DFT results

| Compound | Space group | Theory | Remark | Result |
|---|---|---|---|---|
| triclinic Mg2Zr5O12 | P-1, no. 2 | r2SCAN | - | C45 -15.2 GPa; C46 -8.1 GPa; C56 -3.3 GPa |
| C3H5NO3 | P21/c | r2SCAN+rVV10 | - | C46 -0.4 GPa |
| cubic AgAl5S8 | F-43m, no. 216 | r2SCAN | - | C11 117 GPa; C12 78.6 GPa; C44 55.5 GPa |
| ThP4O12 | P-1 | r2SCAN | - | C44 34.1 GPa; C55 41.6 GPa; C66 35.4 GPa; C14 -7.1 GPa; C15 -7.4 GPa; C16 -0.9 GPa |
| orthorhombic calcium pyroantimonate | Imma, no. 74 | r2SCAN | - | C44 100 GPa; C55 84.6 GPa; C66 110 GPa |
| hexagonal Zr3SnC2 | P63/mmc, no. 194 | r2SCAN | - | C11 310 GPa; C12 84.0 GPa; C13 86.6 GPa; C33 285 GPa; C44 105 GPa |
| tetragonal CaLaY2Ru | P4/mmm, no. 123 | r2SCAN | - | C11 80.0 GPa; C12 34.6 GPa; C13 25.2 GPa; C33 64.0 GPa; C44 18.7 GPa; C66 17.4 GPa |
| HBO2 | P21/c | r2SCAN+rVV10 | - | C11 84.6 GPa; C12 22.6 GPa; C13 31.9 GPa; C22 117 GPa; C23 17.4 GPa; C33 28.9 GPa |
| orthorhombic Sc5WRu6 | Cmmm, no. 65 | r2SCAN | - | C11 289 GPa; C12 145 GPa; C13 96.8 GPa; C22 288 GPa; C23 98.6 GPa; C33 321 GPa |
| trigonal LaMgPd2Ge2 | P-3m1, no. 164 | r2SCAN | - | C11 184 GPa; C12 83.4 GPa; C13 59.5 GPa; C33 144 GPa; C44 41.9 GPa; C14 21.0 GPa |
| monoclinic Mg4Pd2Sn3 | C2/m, no. 12 | r2SCAN | - | C11 87.3 GPa; C12 56.0 GPa; C13 49.6 GPa; C22 109 GPa; C23 58.1 GPa; C33 105 GPa |
| tetragonal Fe2NiAu | P4/mmm, no. 123 | r2SCAN | - | C11 239 GPa; C12 173 GPa; C13 125 GPa; C33 289 GPa; C44 96.8 GPa; C66 146 GPa |
| BaMgTaN3 | Cmcm | r2SCAN | elastically unstable | C44 60.9 GPa; C55 -5.9 GPa; C66 48.2 GPa |
| C20H30N10P2PtS2 | P-1 | r2SCAN+rVV10 | - | C11 22.5 GPa; C12 10.2 GPa; C13 6.8 GPa; C22 19.3 GPa; C23 14.1 GPa; C33 21.1 GPa |
| monoclinic YGa3Si | C2/m, no. 12 | r2SCAN | - | C11 114 GPa; C12 51.0 GPa; C13 39.3 GPa; C22 104 GPa; C23 47.9 GPa; C33 156 GPa |
| monoclinic GaVO3 | P21/m, no. 11 | r2SCAN+U | - | C46 22.8 GPa |
| olivine-type beryllium aluminum oxide | - | r2SCAN | - | C44 149 GPa; C55 155 GPa; C66 148 GPa |
| Ti2In | I4/mmm | r2SCAN | - | C11 125 GPa; C12 112 GPa; C13 85.9 GPa; C33 135 GPa; C44 103 GPa; C66 78.1 GPa |
| monoclinic RhPt2Ge4 | C2/m, no. 12 | r2SCAN | - | C11 311 GPa; C12 97.4 GPa; C13 95.2 GPa; C22 158 GPa; C23 111 GPa; C33 245 GPa |
| triclinic La2AgPdO6 | P-1, no. 2 | r2SCAN | - | C24 2.6 GPa; C25 4.4 GPa; C26 9.0 GPa; C34 6.9 GPa; C35 -11.6 GPa; C36 7.9 GPa |
| Ti2Mo2C3 | C2/m | r2SCAN | - | C44 150 GPa; C55 144 GPa; C66 176 GPa; C15 42.2 GPa; C25 2.7 GPa; C35 65.4 GPa |
| TaNb4 | I4/m | r2SCAN | - | C16 -15.5 GPa |
| T-Mg3Mn2Al18 | - | r2SCAN | - | C11 141 GPa; C12 52.4 GPa; C44 51.1 GPa |
| trigonal AgScP2S6 | P-31c, no. 163 | r2SCAN+rVV10 | - | C11 92.2 GPa; C12 38.6 GPa; C13 9.5 GPa; C33 31.1 GPa; C44 9.9 GPa; C15 -2.9 GPa |